Calculations on Cd2In6Sn2AsP9 in C2 with r2SCAN+rVV10 yield a κph,a (300 K, r2SCAN BTE) of 14.66 W/(m·K), a lattice thermal conductivity along the b axis at 300 K (BTE, r2SCAN) of 17.35 W/(m·K), a lattice thermal conductivity along [001] at 300 K obtained by solving the BTE with r2SCAN force constants of 18.20 W/(m·K), a cutoff MFP giving half of the total lattice thermal conductivity at 300 K by the BTE with the r2SCAN meta-GGA of 300.0 nm, a Tr(κL)/3 of the isotopically pure material at 300 K (BTE, r2SCAN functional) of 17.14 W/(m·K) and a 4-phonon to total scattering rate ratio for heat-carrying modes (phonon BTE, r2SCAN, 300 K) of 18.9 %.

With Boltzmann equation in r2SCAN+rVV10, with Hg's mass set to 112.4, we obtain for CaHgSi in F-43m (temperature: 300, mass of: Hg, mass: 112.4) a r²SCAN BTE mode-averaged phonon linewidth normalized by frequency at 300 K with mass substitution on one element of 5.40 %, a wave-like tunneling fraction of the lattice thermal conductivity at 300 K from the Boltzmann transport equation in r2SCAN with the mass of one element altered of 5.40 %, a four-phonon scattering fraction for heat-carrying modes at 300 K from the Boltzmann transport equation with r2SCAN and an altered atomic mass for one element of 19.8 % and a phonon MFP at 50% κL accumulation at 300 K from the r2SCAN BTE with the atomic mass of one element modified of 19.3 nm.